PBEsol run on Ti3NbCu2Al6 (R3m, No. 160) finished: density of states within about 0.4 eV of the Fermi level = 0.779 states/eV per atom, highest zone-centre vibration of the computed cell = 541.8 cm⁻¹, energy of mixing from Nb2CuAl3 and Ti2CuAl3 in the R-3m structure = 3.622 meV/atom
TM run on Sr2CaNi3Si6 (C2/m, No. 12) finished: density of states within about 0.4 eV of the Fermi level = 0.359 states/eV per atom
HSE06 run on MnW5Si2 (P-4m2, No. 115) finished: density of states within about 0.4 eV of the Fermi level = 0.357 states/eV per atom, shear modulus (Hill average) = 151.7 GPa, Young's modulus (Hill average) = 388.5 GPa, highest zone-centre vibration of the computed cell = 376.4 cm⁻¹, Poisson's ratio (Hill average) = 0.281, longitudinal speed of sound in a polycrystal = 5.735 km/s
optPBE-vdW run on MoWIrNi (Fmmm, No. 69) finished: density of states within about 0.4 eV of the Fermi level = 0.766 states/eV per atom, energy of mixing from Mo2IrNi and W2IrNi in the Pmmm structure = -2.806 meV/atom
vdW-DF3-opt1 run on PtNiTe4 (P2/m, No. 10) finished: density of states within about 0.4 eV of the Fermi level = 0.497 states/eV per atom
HSE06 run on rocksalt VN (Fm-3m, No. 225) finished: density of states within about 0.4 eV of the Fermi level = 0.607 states/eV per atom, highest zone-centre vibration of the computed cell = 589.8 cm⁻¹
HSE06 run on Y2VFeO2Se4 (C2/m) finished: density of states within about 0.4 eV of the Fermi level = 0.036 states/eV per atom, spin polarisation near the Fermi level = 68.95 %, largest spin moment on one atom = 1.605 μB
rVV10 run on Mo2InGaO6 (Pm, No. 6) finished: density of states within about 0.4 eV of the Fermi level = 0.268 states/eV per atom, largest spin moment on one atom = 1.793 μB
r2SCAN run on Ca8SnGeP2 (I4/mmm, No. 139) finished: density of states within about 0.4 eV of the Fermi level = 0.361 states/eV per atom, highest zone-centre vibration of the computed cell = 224.2 cm⁻¹, energy of mixing from Ca4GeP and Ca4SnP in the P4/mmm structure = 3.564 meV/atom
HSEsol run on Rh4NiPtAl6 (I4/mmm, No. 139) finished: density of states within about 0.4 eV of the Fermi level = 0.298 states/eV per atom, energy of mixing from Rh2NiAl3 and Rh2PtAl3 in the P4/mmm structure = -2.815 meV/atom
r²SCAN+SOC run on ZrTi2AlIn2 (I4/mmm, No. 139) finished: density of states within about 0.4 eV of the Fermi level = 0.727 states/eV per atom
v2-sregTM run on PdTeSe (P2_1/c, No. 14), +1.6% strain applied along the [010] axis finished: density of states within about 0.4 eV of the Fermi level = 0.554 states/eV per atom